Calculated properties

transition-state theory on optB88-vdW//r²SCAN+rVV10 predicts that the reaction O-[C4H12NSi]* + Mo(NtBu)2(NMe2)2 → O-Mo(NtBu)2(NMe2)* + [C4H12NSi]NMe2 (Mo(NtBu)2(NMe2)2 = bis(tert-butylimido)bis(dimethylamido)molybdenum) at a full inhibitor layer of bis(dimethylamino)dimethylsilane (bound by SiMe2(NMe2)2 + H* → SiC4H12N* + C2H7N; 2.1 per nm²) on a-SiO2 (4.1 OH/nm²) (1.45 nm² surface unit cell, gas-phase pressure of 10 Pa) (remark: not checked against measurements; from a constrained structure, not a true saddle; one patch of a glass that a learned potential made; the slab has a lower form; with estimated vibrations) has a log10 of the first-order rate constant for reaction of the adsorbed species, in s⁻¹, at 250 °C of -12.7.

r²SCAN ΔSCF on r²SCAN+rVV10 geometries gives a surface In atom (bonded to 4 O, and to N of the adsorbate; 1.0 Å below the adsorbate-free surface's top heavy atom) beside intact adsorbed In(NMe2)3 on clean a-InGaZnO4 slab (0.86 nm⁻² coverage) (remark: its lab check passed, but had no case like this; one small patch, and a learned potential made the glass) a ΔBE(In 3d5/2) vs. the substrate peak of -0.16 eV, an In 3d5/2 BE shift from the substrate line (initial-state part only) of -0.16 eV and a ΔBE_final(In 3d5/2) vs. substrate peak of 0.00 eV.